First-principles data

BiMgVO5 (space group P21/c), Mg-on-Bi antisite | r2SCAN with HSE06 band edges | (0/-1) CTL above the VBM 1.14 eV | (0/-1) CTL below the CBM 3.26 eV